With PBEsol, we obtain for BiZnS<sub>2</sub>Cl (space group C2/m) a lowest optical phonon at the zone centre (negative if imaginary) of -29.71 cm⁻¹, a mean electronic relative permittivity of 9.310 and a long-wavelength refractive index (mean over directions) of 3.051.